Simulation summary

With DFT (r2SCAN), we obtain for LiGd$_{4}$Pd$_{2}$Sb (space group No. 140) a net moment of 0.00 μB per atom.
Calculations on Sc5Se4 (space group I4/m) with r2SCAN+rVV10 (remark: the magnetic order is undecided) yield a net moment of 0.00 μB per atom.
With DFT (r2SCAN), we obtain for Zr2CuAs (space group P21/m) a net moment of 0.00 μB per atom.
Calculations on Be$_{7}$PbSn$_{8}$As$_{16}$ (space group No. 82) with r2SCANh yield a net moment of 0.00 μB per atom.
With DFT (r2SCAN), we obtain for CoRhAs (space group No. 62) a net moment of 0.28 μB per atom.
Calculations on defect chalcopyrite zinc aluminum selenide with r2SCANh yield a net moment of 0.00 μB per atom.
With DFT (r2SCAN), we obtain for CaYIn$_{6}$ (space group No. 123) a net moment of 0.00 μB per atom.
With DFT (r2SCAN), we obtain for ZrFe$_{2}$P$_{2}$ (space group No. 139) (remark: the magnetic order is undecided) a net moment of 0.00 μB per atom.
With DFT (PBEsol), we obtain for V5C2 (space group C2/c) a net moment of 0.00 μB per atom.
Calculations on Pb$_{3}$SnTe$_{4}$ (space group No. 123) with r2SCAN+rVV10 yield a net moment of 0.00 μB per atom.
With DFT (r2SCAN), we obtain for Mg2O(SO4) (space group C2/m) a net moment of 0.00 μB per atom.
With hybrid DFT (HSE06), we obtain for Be2GeSiP4 (space group I-4) a net moment of 0.00 μB per atom.
Calculations on BaEr$_{2}$Se$_{4}$ (space group No. 62) with r2SCAN+rVV10 (remark: 4f moments left out) yield a net moment of 0.00 μB per atom.
Calculations on Zr$_{3}$AlC (space group No. 63) with DFT (r2SCAN) yield a net moment of 0.00 μB per atom.
Calculations on Hg$_{8}$Zn$_{3}$RhSe$_{12}$ (space group No. 1) with r2SCAN+rVV10 yield a net moment of 0.00 μB per atom.
Calculations on ZnBeS$_{2}$ (space group No. 160) with DFT (r2SCAN) yield a net moment of 0.00 μB per atom.